Computed values

An O atom (bonded to 1 In, 1 Ga and 2 Zn at 1.90 to 2.20 Å) in amorphous In-Ga-Zn-O (In:Ga:Zn = 2:1:3) (pristine, quenched model 6) was studied in LAK on r²SCAN geometries (remark: such values missed their lab check; a learned potential made the glass), where its quadrupole coupling C_Q of ¹⁷O equals 2.33 MHz. Within ωB97M-V/SMD//B3LYP-D4, the reaction HF + Mo(O)2(OH)(NHMo(O)2(OH)) → Mo(O)2(OH)(NH2) + Mo(O)2F(OH) in aqueous solution (1 M undissociated species in pure water, implicit solvent only) (remark: checked against only a few measurements; the continuum hydrates HF too weakly) is found to have a Gibbs energy of reaction at 25 °C of -81.7 kJ/mol and an electronic energy of reaction of -82.1 kJ/mol. The band of the bend of SiH bonded to Ge and two Si (2 modes per cell) at the reacting site after the step SiH3CH3(g) → SiH2CH3* + H* (at two bonded surface atoms (bare Ge and bare Ge)) on otherwise H-passivated (110) surface of Si (cell area 1.3 nm²) was studied in rev-vdW-DF2 (remark: not checked against measurements; the product may have lower forms), where its infrared intensity (per cell, field normal to the surface) equals 1.5 km/mol. The reaction O-H* + InMe3 → O-InMe2* + CH4 (first ligand exchange) on amorphous Al2O3 with 7.2 OH per nm² (1.11 nm² cell) was studied in r²SCAN+rVV10 (remark: one patch of a glass that a learned potential made), where its length of the new In-O bond in the product equals 2.23 Å. Within HSE06, Be at the Ga position in beta-Ga2O3 (space group #12) (Ga sublattice position coordinated by 4 O atoms, mean separation 1.84 Å, total spin magnetization 2 μB (charge state +1), 1 μB (charge state 0)) (remark: the same atoms are lower as another defect; the host also self-traps holes; such energies were too low in their lab check) is found to have a vertical photoionization energy (hole release from charge +1) of 1.87 eV. an antipolar o-ZrO2 (210) film (Pbca, freestanding, 12 cation layers thick) (Miller indices referred to a 10.1 × 5.3 × 5.1 Å cell, clean surface) was studied in r²SCAN+rVV10 (remark: not checked against measurements), where its mean cation Bader charge in cation layer 1 (counted from the surface, mean of both faces) equals 2.59 e, its mean cation Bader charge in cation layer 2 (counted from the surface, mean of both faces) equals 2.66 e, its mean cation Bader charge in cation layer 3 (counted from the surface, mean of both faces) equals 2.68 e, its mean cation Bader charge in cation layer 4 (counted from the surface, mean of both faces) equals 2.68 e, its mean cation Bader charge in cation layer 5 (counted from the surface, mean of both faces) equals 2.68 e and its mean cation Bader charge in cation layer 6 (counted from the surface, mean of both faces) equals 2.68 e. The recoil ejection of TiO from the surface of initially bare TiN(100), then modified (N replaced by 2 O: 1.4 per nm²) (kick along the outward normal to the group TiO as a whole with ligands that it shared with its neighbours, which has 4 Ti-N and 4 O-Ti bonds to the surface and whose Ti lies 2.24 Å below the highest atom, 0.71 nm² cell at 0 K, one trajectory after a recoil of 12.45 eV) was studied in r²SCAN molecular dynamics, where its magnetic moment within the TiO's atomic spheres (at 110.07 fs) equals 1.29 μB, its magnetic moment within the TiO's atomic spheres (at 145.52 fs) equals 1.24 μB and its magnetic moment within the TiO's atomic spheres (at 192.21 fs) equals 1.16 μB. Within DD-r²SCAN, O on N's site next to interstitial H in β-Si3N4 (space group P63/m) (on the N site with 3 Si neighbours at a mean 1.74 Å, net spin 0 μB at charge -2 and 1 μB at charge -3, in a metastable form at charge -2) (remark: it has rearranged away from the named sites; one charge is never the lowest (negative U); the pair isn't bound at some charges; such values missed their lab check) is found to have a relaxation energy (charge -2, from the geometry of charge -3) of 1.34 eV, a Huang Rhys factor (charge -2, from the geometry of charge -3) of 27, an effective phonon energy (charge -2, along the -2/-3 configuration coordinate) of 44 meV, a relaxation energy (charge -3, from the geometry of charge -2) of 1.38 eV, a Huang Rhys factor (charge -3, from the geometry of charge -2) of 30 and an effective phonon energy (charge -3, along the -2/-3 configuration coordinate) of 41 meV. Within r²SCAN+rVV10, polar orthorhombic (Pca21) Hf0.75Zr0.25O2 with Sc on 6.25% of the cation sites and compensating vacancies on 1.56% of the O sites (stress-free, one quasi-random Hf23Zr7Sc2O63 cell, uniform polarization reversal with oxygen crossing the cation planes, through Pbcm) (remark: not checked against measurements) is found to have a switching barrier of 158.4 meV per formula unit, an energy of the reversed state relative to the start, with the dopants left in place of 0.9 meV per formula unit and a spontaneous polarization (half the charge switched along c) of 67.3 μC/cm². W at the Ga position in ZnGaInO4 (space group #10) (Ga and Zn ordered in rows, charge +1, spin 1, about Cs symmetry, nucleus: Ga with 5 O at 1.86 to 2.17 Å, 3.36 Å from the atom with the most spin, mean of 2 alike) was studied in PBEsol on HSE06 geometries (remark: the isotropic part lacks core polarization), where its isotropic ⁶⁹Ga hyperfine coupling a equals 46.6 MHz and its axial ⁶⁹Ga hyperfine coupling b (A∥ = a + 2b) equals 0.55 MHz. Ir at the Al position in Al3Nb (space group #139) (lowest-energy inequivalent site) was studied in r²SCAN (remark: not checked against measurements), where its solution energy (against bulk Ir and bulk Al) equals 0.25 eV. Vanadium at the Ge position in argutite (GeO2) (charge 0, spin 1/2, about D2h symmetry, nucleus: O with 3 Ge at 1.88 to 1.91 Å, 3.34 Å from the atom with the most spin, mean of 4 alike) was studied in r²SCAN on HSE06 geometries (remark: in a test radical the isotropic part was over 25% off the all-electron value), where its isotropic ¹⁷O hyperfine coupling a equals -0.69 MHz and its axial ¹⁷O hyperfine coupling b (A∥ = a + 2b) equals -0.24 MHz. Within HSE06 on r²SCAN geometries, a Zn atom (bonded to 6 O; 2.56 Å from the defect) at interstitial H (charge +1; as a hydroxyl; nearest metals In at 2.4 Å, Zn at 2.5 Å, Zn at 2.6 Å, In at 2.6 Å and In at 2.6 Å) in amorphous In-Ga-Zn-O (In:Ga:Zn = 3:1:1) (remark: such values missed their lab check; a learned potential made the glass) is found to have a quadrupole coupling C_Q of ⁶⁷Zn of -15.7 MHz. the Si–Ge oxidation reaction between ClO⁻ and the SiH2(OH)–GeH3 molecular cluster model of SiGe in aqueous solution (one-step oxidation pathway at c_etchant = 1 M, model with 3 additional explicit H₂O) was studied in ωB97M-V/C-PCM//B3LYP-D4 (remark: this method missed its lab check), where its Gibbs energy of the reactant complex relative to the separated reactants (25 °C) equals 19.4 kJ/mol, its Gibbs energy of the transition state relative to the separated reactants (Si-O forms, Ge-O forms, Si-Ge breaks and O-Cl breaks, 25 °C) equals 32.5 kJ/mol and its Gibbs energy of the product complex relative to the separated reactants (25 °C) equals -430.9 kJ/mol. Within rev-vdW-DF2, the reaction Ir(hfac)(CO)2* → Ir(CF3C(O)CC(CF3)O)(CO)2* + H* on Ir(211) precovered with 7.7 O per nm² (1.82 nm² cell, hfac: hexafluoroacetylacetonate) (remark: this method missed its lab check on clean surfaces' barriers; the barrier may be far too high, as the path may not begin at the reactant's lowest pose) is found to have an activation barrier from the adsorbed reactant of 2.75 eV and an energy of the transition state relative to the gas-phase reactant of 1.35 eV. Within optB88-vdW//rev-vdW-DF2, atomic Rh adsorbed on Al/Rh-terminated RhAl(110) precovered with 3.0 I per nm² (1.01 nm² cell) (remark: the same calculation in rev-vdW-DF2 missed its lab check on clean surfaces) is found to have a formation energy (against Rh(s)) of 0.58 eV and a change in adsorption energy from the clean surface (positive if weaker) of -0.35 eV. Within r²SCAN+rVV10//rev-vdW-DF2, the reaction Cu(dmap)2* + H* → Cu(dmap)* + Hdmap* on Al/Cu-terminated η2-CuAl(001) (axes b < c < a) (Hdmap: 1-dimethylamino-2-propanol, dmap: 1-dimethylamino-2-propoxide) (remark: the same calculation in rev-vdW-DF2 missed its lab check) is found to have an activation barrier from the separately adsorbed reactants of 2.01 eV. A Ga atom (bonded to 4 O; 2.95 Å from the defect) at an O vacancy holding two H (charge +2; as one H on metal and a hydroxyl; the missing O was bonded to 2 Ga and 1 Zn; nearest metals Zn at 1.7 Å, Ga at 1.8 Å, Ga at 3.1 Å, Ga at 3.3 Å and Ga at 3.3 Å) in amorphous Ga-Zn oxide (Ga:Zn = 2:1) was studied in r²SCAN (remark: not checked against measurements; a learned potential made the glass; includes a lasting rearrangement of the glass; without the cell's charged background, about 0.2 eV higher per unit of positive charge; with the core hole its sign may differ), where its initial-state Ga 1s binding-energy shift (relative to its element's mean in the defect-free film) equals 0.06 eV and its initial-state Ga 1s binding-energy shift (relative to the same atom without the defect) equals -0.09 eV. Within HSE06, Ca-doped, O-deficient Pca2_1 HfO2 with Ca on 3.12% of cation sites and O vacancies on 1.56% (charge-compensating) plus 3.12% (uncompensated) of the O sites (cell and ions relaxed to zero stress, single Hf31CaO61 SQS cell, single-domain state, 1 along the long axis, 3 along P measured from the fluorite phase) (remark: not checked against measurements) is found to have an elastic constant C11 of 353 GPa, an elastic constant C22 of 391 GPa, an elastic constant C33 of 387 GPa, an elastic constant C23 of 129 GPa, an elastic constant C13 of 106 GPa and an elastic constant C12 of 138 GPa. a-In-Al-O (In:Al = 2:1) containing an H_i defect (site-averaged) was studied in HSE06 (relaxed in HSE06) (remark: a learned potential made the glass; probably too shallow; leaves out levels buried in the valence band, so may be too shallow), where its filled Kohn-Sham level of H relative to the conduction band minimum (charge -1) equals -2.17 eV. Within harmonic transition-state theory on r²SCAN+rVV10//rev-vdW-DF2, the reaction Ru(dmbd)(CO)3* + O* → Ru(CH3C(CH2)C(CH2)CH2)(CO)3* + OH* on Ru(10-15) (dmbd: 2,3-dimethylbutadiene) (remark: the same calculation in rev-vdW-DF2 missed its lab check on barriers) is found to have a log10 of the forward rate constant in s⁻¹ (200 °C, per site at unit coverages) of -3.8, a log10 of the forward rate constant in s⁻¹ (300 °C, per site at unit coverages) of -0.9, a log10 of the forward rate constant in s⁻¹ (400 °C, per site at unit coverages) of 1.2 and a log10 of the backward rate constant in s⁻¹ (300 °C, per site at unit coverages) of 0.0. Within HSE06 + one-dimensional multiphonon theory, a Hf vacancy defect adjacent to an O vacancy defect in m-HfO2 (at the O site with 3 Hf neighbors (average distance 2.08 Å), spin moment 0 μB in the -2 charge state and 1 μB in the -3 charge state, with the -3 charge state in a metastable structure) (remark: such values missed their lab check badly, and real capture can be far faster) is found to have a direct multiphonon capture cross-section at 300 K (electron capture at charge -2) of 1.2e-21 cm², a direct multiphonon capture cross-section at 150 K (electron capture at charge -2) of 3.2e-24 cm², a direct multiphonon capture cross-section at 450 K (electron capture at charge -2) of 1.7e-20 cm², a direct multiphonon capture coefficient at 300 K (electron capture at charge -2) of 1.1e-14 cm³/s and an activation energy of the capture cross-section near 300 K (electron capture at charge -2) of 0.19 eV. Within ωB97M-V/SMD//B3LYP-D4, hydrolytic cleavage of the molybdenum–oxygen bond of the MoO3 model compound MoO2(OH)-OMoO2OH by H2O in an aqueous medium (6 extra explicit H2O, pure water, hydrolysis reaction) (remark: this method missed its lab check; includes the metal's uptake of water; the metal may hold too few waters; forms with a further bridge, which can be much lower, were left out) is found to have an electronic energy of the reactant complex relative to the separated reactants of -99.5 kJ/mol, an electronic energy of the transition state relative to the separated reactants (Mo-O breaks) of -53.8 kJ/mol and an electronic energy of the product complex relative to the separated reactants of -86.1 kJ/mol. P63mc AlN containing 1.3×10²¹ cm⁻³ of Bi_N substitutional defects (2.78% of N sites) (neutral dopants in a periodic supercell, undoped r2SCAN lattice parameters, without SOC) was studied in r²SCAN (remark: not checked against measurements), where its shift of the valence band edge on doping (aligned at the host's cores) equals -0.163 eV, its spectral weight kept by the valence band edge equals 85 %, its share of the valence band edge on Bi equals 1.2 %, its shift of the conduction band edge on doping (aligned at the host's cores) equals -0.112 eV, its spectral weight kept by the conduction band edge equals 84 % and its share of the conduction band edge on Bi equals 0.8 %. Within r²SCAN+rVV10, one H2 molecule in Ta3N5 with an amorphous structure (at one cell's bottleneck, in a ring of 4 Ta and 4 N atoms, centred 1.9 Å from the nearest atom of the undisturbed glass, closest contact H to N 1.90 Å) (remark: a learned potential made the glass; bonds of the glass change; for the intact gas, which may also react with the glass) is found to have a length of the hop over the barrier of 3.1 Å, a largest net move of an atom of the glass in the hop over the barrier of 0.8 Å, a barrier of that single hop from its shallower side (at coarser settings) of 0.11 eV and a barrier of that single hop from its deeper side (at coarser settings) of 0.91 eV. Within HSE06 + one-dimensional multiphonon theory, Au at the In position in bixbyite In2O3 (space group #206) (at the In site with 6 O neighbors (average distance 2.18 Å), spin moment 1 μB in the +1 charge state and 0 μB in the 0 charge state, with the 0 charge state in a metastable structure) (remark: one charge is never the lowest (negative U); other routes probably dominate; such values missed their lab check badly, and real capture can be far faster) is found to have a direct multiphonon capture cross-section at 300 K (electron capture at charge +1) of 2.4e-15 cm², a direct multiphonon capture cross-section at 150 K (electron capture at charge +1) of 5.3e-15 cm², a direct multiphonon capture cross-section at 450 K (electron capture at charge +1) of 1.5e-15 cm², a direct multiphonon capture coefficient at 300 K (electron capture at charge +1) of 6.1e-08 cm³/s and an activation energy of the capture cross-section near 300 K (electron capture at charge +1) of -0.03 eV. Nb diffusion via vacancies in Mo2C (space group #60) (on the Mo site, paired with a V_Mo, axes a < c < b) was studied in r²SCAN (remark: not checked against measurements; activation energies built on it missed their lab check), where its migration barrier (along [100]) equals 2.55 eV, its upper bound on the migration barrier (in all three dimensions) equals 2.76 eV and its top of the highest hop in which the guest moves (above the lowest guest-vacancy pair) equals 2.21 eV. Within DLPNO-CCSD(T)/CBS//B3LYP-D4 plus ωB97M-V/SMD solvation, the breaking of the Si–N bond by two molecules of aqueous HF in a SiF3-NHSiH3 cluster representing silicon nitride (3 additional explicit water molecules, 1 M preassociated etchant, associative pathway) (remark: this method missed its lab check; rough, as its top isn't a saddle; ωB97M-V's Si-N barriers are far below those from measured etch rates) is found to have a log10 of the Eyring rate per bond in s⁻¹ (25 °C, 1 mol/L of preassociated etchant) of 6.0. Within rev-vdW-DF2, the reaction Cu(cyclo[CH2CH2CHCHCH2CHCHCH])(hfac)* → Cu(hfac)* + cyclo[CH2CH2CHCHCH2CHCHCH]* on Al/Cu-terminated θ-CuAl2(101) (hfac: hexafluoroacetylacetonate) (remark: this method puts whole depositions too far uphill; a bond is so stretched that an adsorbate may be little more than its pieces) is found to have a reaction energy (each species adsorbed separately) of -0.46 eV. A Si dangling bond (backed by two Si and one Ge, a centre of the Pb family) near the interface of SiO2 on Si0.75Ge0.25(001) strained to Si (0.9 Å into the Si0.75Ge0.25 from interface 1, total charge 0, reaction: Si-H + H2S → Si-SH + H2) was studied in HISS (remark: one path at one site in one model; the products have a lower arrangement; not checked against measurements), where its energy of the final state relative to the neutral passivated site alone and H2S in the gas equals 1.05 eV. Antisite disorder in ZrSi2 (space group Cmcm) (long-range order parameter 0.49, where 1 is ordered and 0 random) was studied in PBEsol (remark: the lattice partly rebuilt itself on relaxing; a cell changed shape, which a film might not allow; not fully relaxed), where its density of states at the Fermi level equals 0.43 states/(eV atom) and its energy above the perfect crystal equals 0.346 eV/atom. The reaction TiI* + F* + SiI4(g) → TiI2* + SiFI3(g) at a top Ti atom (originally bonded to 4 O and 2 F) on fluorinated anatase TiO2(101), with 10.3 F per nm² (1.16 nm² surface cell) was studied in RPBE//r²SCAN+rVV10 (remark: not checked against measurements; a state may be metastable), where its reaction energy of the ligand's uptake equals 0.55 eV.